DFT results

formula	case	theory	mean Ru–O bond length (alcohol O of the ligand) [Å]	average distance from ruthenium to the bound phosphoryl oxygen [Å]	mean bond length ⟨Ru–OH⟩ [Å]	mean Ru–O(H2O) bond length [Å]	hydrogen-bond number N_HB (donor: solute, acceptor: outer waters)	hydrogen-bond number N_HB (donor: outer waters, acceptor: solute)
uncharged aqueous species [Ru(C2H5O7P2)(OH)(H2O)2]	octahedral, triplet, ligand bound by 1 alcohol O and 2 phosphoryl O, protonated at phosphoryl O ×2; ligand, in any protonation state: 1-hydroxyethane-1,1-diphosphonate	B3LYP-D4/C-PCM with 12 explicit outer waters	1.946	2.042	1.892	2.058	6	6